CaWN<sub>2</sub> (P6<sub>3</sub>/mmc) (anion: N) was studied in r2SCAN, where its ΔE<sub>hydrolysis</sub> (to NH<sub>3</sub>) equals -1.69 eV per H₂O.